First-principles data

At the PBEsol on HSE06 geometries level, a defect pair of a substitutional aluminum impurity at the gallium site and a nitrogen self-interstitial (Al(Ga)–N(i)) in wurtzite GaN (P63mc, no. 186) (charge +2, spin 1/2, about C1 symmetry, nucleus: Ga with 4 N at 1.92 to 1.97 Å, 5.36 Å from the atom with the most spin) (remark: the isotropic part lacks core polarization) shows a ⁶⁹Ga isotropic hyperfine coupling of 12.3 MHz and an axial hyperfine coupling constant b of ⁶⁹Ga (with A∥ = a + 2b) of 1.11 MHz.